Compound; Symmetry; Method; Remark; Result
CdSnF₆ (cadmium tin fluoride); R3̄; GGA-PBE; doubtful; hole effective mass (harmonic mean over directions) 3.422 m₀
Ba₃B₂As₄; P2₁2₁2₁; HSE06@PBE; -; theoretical bandgap 1.93 eV